Task: estimate the r2SCAN0 result for trigonal AlIn₄BN₆ (P3m1).
Answer: theoretical energy band gap 2.03 eV

Q: What does PET-OMat-S (machine-learned potential) give for tetragonal W-Pt compound WPt (P4/mmm)?
A: The average volume per atom is 15.6 Å³/atom.

Task: estimate the r²SCAN result for trigonal Sn₂GeTe₃ (P3̄m1) (remark: doubtful: the gap is so narrow that the bands may be crossed or inverted).
Answer: theoretical energy band gap 0.12 eV

Task: estimate the PW91 result for orthorhombic barium lead zirconium oxide (BaPbZr₂O₆) (Pmm2) (+3% biaxial strain in (001), no Poisson relaxation) (remark: doubtful).
Answer: electron effective mass m* 0.71 mₑ

Task: estimate the PBE+U result for monoclinic VCs₃Ge₂O₇ (C2/c).
Answer: average volume per atom 21.5 Å³/atom

Q: What does LDA give for orthorhombic Ru₂AsS (Pmm2) (5 GPa)?
A: The a-axis length is 2.838 angstrom, the b-axis length is 3.509 angstrom, the lattice constant c is 5.723 angstrom, the density is 9.006 g/cm3, the nearest-neighbor distance averaged over all atoms is 2.361 angstrom and the minimum first-shell coordination distance d_min of Ru is 2.287 angstrom.

Q: What does GGA-PBEsol give for Ruddlesden–Popper FeSr₂O₃F (NSP calculation) (remark: doubtful)?
A: The density of electronic states g(E) within roughly 0.4 eV on either side of the Fermi level is 0.596 states/eV per atom.

Task: estimate the rev-vdW-DF2 result for monoclinic zinc tin oxide (ZnSnO₂) (P2₁/m).
Answer: average volume per atom 15.4 Å³/atom

Q: What does LDA give for rhombohedral ordered Sc₀.₅Ga₀.₅N (R3̄m)?
A: The harmonic mean of the directional hole effective masses is 0.665 mₑ.

Q: What does r²SCAN give for orthorhombic ordered HgS₀.₂Se₀.₄Te₀.₄ (Imm2)?
A: The average volume per atom is 31.2 Å³/atom.

Q: What does PBE+D3(BJ) give for Bi4AsTe4Cl (C2/m) (-3% biaxial strain in the (100) plane)?
A: The a-axis length is 20.36 angstrom, the b-axis length is 4.163 angstrom, the lattice constant c is 7.231 angstrom, the density is 7.942 g/cm3, the nearest-neighbor distance averaged over all atoms is 3.007 angstrom and the minimum first-shell coordination distance d_min of As is 2.995 angstrom.

Task: estimate the optB88-vdW result for trigonal Cd₄Mg₂Se₃Te₃ (P3m1) (remark: doubtful: it includes the strain energy of another functional's geometry).
Answer: ΔE_f -0.67 eV/atom

Q: What does PET-OMat-S (machine-learned potential) give for monoclinic lithium cobalt nickel oxide (Li₃Co₂NiO₆) (C2/m) (remark: without LO-TO splitting)?
A: The maximum zone-center phonon frequency (no LO-TO splitting) is 554 cm^-1.

Task: estimate the LDA result for cubic Ca-Ru compound Ca₃Ru₂ (P4₁32) (remark: doubtful: it includes the strain energy of another functional's geometry).
Answer: ΔE_f 0.26 eV/atom

Task: estimate the GGA-PBE result for trigonal SnGeSi (P3m1).
Answer: average volume per atom 26.6 Å³/atom

Q: What does GGA-PBE give for cubic silver(I) arsenate (P4̄3n) (at the lattice parameters of Ag₃PO₄)?
A: The nearest-neighbor distance averaged over all atoms is 1.953 angstrom.